Simulation summary

When Ti on the Cu site at the (112)[1-10] symmetric tilt grain boundary in θ-CuAl2 (one segregated atom for every 0.83 nm² of boundary) is calculated with PBEsol (remark: not checked against measurements), the E_seg at the most stable segregation site, relative to a substitutional site in bulk CuAl2 (negative if bound) is -1.25 eV.